First-principles data

Compound, Space group, System, Functional, Remark, Result
trigonal Nb2MoS2Se4, P3m1, +1.2% axial strain in the [11-20] direction, rev-vdW-DF2, -, DOS within ~0.2 eV of E_F 0.612 states/eV per atom; strain energy E_s 1.178 meV per atom; uniaxial stress σ (positive in tension) 1.602 GPa
CsHg, P-1, -, PBEsol, -, DOS within ~0.2 eV of E_F 0.707 states/eV per atom; Voigt–Reuss–Hill shear modulus 3.07 GPa; E_VRH 8.07 GPa; Poisson's ratio (Hill) 0.314; v_L (polycrystal) 1.368 km s⁻¹; polycrystalline shear wave velocity 0.713 km s⁻¹
SrBi2S4, R-3m, -, rev-vdW-DF2, -, computed band gap 0.95 eV
orthorhombic intermetallic Ti5Sn, Cmmm, -, PBEsol, "doubtful: the average over energy may be far from the value at the Fermi level itself, and can even change the other way", DOS within ~0.2 eV of E_F 1.222 states/eV per atom
NiPt5Cu4, P4/mmm, -, HSE06, -, formation energy from the elements -0.22 eV per atom
rhombohedral Pb3SnMgTe5 (lead tin magnesium telluride), R3m, -1% axial strain in the [11-20] direction, N12-SX, -, computed band gap 0.81 eV
monoclinic CoPtBr6 (cobalt platinum bromide), C2/m, spin-unpolarized, r2SCAN+rVV10, -, energy relative to the ferromagnetically initialized state 801.0 meV per Co atom
rhombohedral NaScTe2 (sodium scandium telluride), R-3m, -, GW (G0W0@HSE06), -, computed direct band gap 2.792 eV
cubic intermetallic Pd3In, Fm-3m, with the lattice vectors of Pd3Al, MS2, -, computed band gap 0.00 eV
cubic Pb2HfTiO6 (lead hafnium titanium oxide), Fm-3m, -, PBEsol, -, formation energy from the elements -2.45 eV per atom
tetragonal Ca2MoO4 (calcium molybdenum oxide), I4/mmm, -, PBEsol+DMFT, -, highest long-lived on-site d-electron moment in the paramagnetic (PM) phase 0.708 μB; maximum instantaneous local moment of a d shell 1.799 μB; m*/m_band 1.791
tetragonal intermetallic NbMn4Mo5, P4/mmm, -, PET-OMat-S (machine-learned potential), -, bulk elastic modulus 168 GPa